DFT results

Compound; Symmetry; Case; Method; Remark; Result
monoclinic HfO2; P2_1/c, no. 14; pair made of titanium replacing hafnium and an interstitial lithium atom, charge 0, spin 1/2, about C1 symmetry, nucleus: O with 1 Ti at 2.02 Å and 2 Hf at 2.03 Å, 2.02 Å from the atom with the most spin; DD-PBE0 on HSE06 geometries; -; "isotropic ¹⁷O hyperfine coupling a 2.29 MHz; axial ¹⁷O hyperfine coupling b (A∥ = a + 2b) -2.32 MHz; quadrupole coupling eQVzz/h of ¹⁷O 0.92 MHz; net spin on the atom (in its Voronoi cell) 0.015 electrons"
alpha-Al2O3; R-3c, no. 167; pair made of chlorine replacing oxygen and hafnium replacing aluminum, charge +1, spin 1/2, about C1 symmetry, nucleus: O with 3 Al at 1.83 to 1.95 Å and 1 Hf at 2.08 Å, 2.08 Å from the atom with the most spin; PBEsol on HSE06 geometries; -; "isotropic ¹⁷O hyperfine coupling a -1.48 MHz; axial ¹⁷O hyperfine coupling b (A∥ = a + 2b) -6.06 MHz; quadrupole coupling eQVzz/h of ¹⁷O -2.40 MHz; net spin on the atom (in its Voronoi cell) 0.067 electrons"
ZrHfO4; Pc, no. 7; pair made of yttrium replacing hafnium and yttrium replacing zirconium, polar orthorhombic phase, Hf and Zr in alternate (001) planes, charge -1, spin 1/2, about C1 symmetry, nucleus: O with 2 Hf at 2.12 to 2.16 Å, 1 O at 2.36 Å and 1 Y at 2.38 Å, with the most spin; HSE06 hybrid DFT; this charge is never the stable one; "isotropic ¹⁷O hyperfine coupling a -50.7 MHz; axial ¹⁷O hyperfine coupling b (A∥ = a + 2b) -103 MHz; quadrupole coupling eQVzz/h of ¹⁷O -11.3 MHz; field-gradient asymmetry η 0.14; net spin on the atom (in its Voronoi cell) 0.665 electrons; net s spin on the atom (in its PAW sphere) 0.011 electrons"
monoclinic ZrO2; P2_1/c, no. 14; pair made of fluorine replacing oxygen and an interstitial fluorine atom, charge +1, spin 1/2, on the O site with 3 Zr at a mean 2.09 Å, about C1 symmetry, nucleus: O with 1 F at 2.09 Å and 3 Zr at 2.16 to 2.29 Å, with the most spin; r2SCAN on HSE06 geometries; in a test radical the isotropic part was over 25% off the all-electron value; "isotropic ¹⁷O hyperfine coupling a -93.8 MHz; axial ¹⁷O hyperfine coupling b (A∥ = a + 2b) -115 MHz"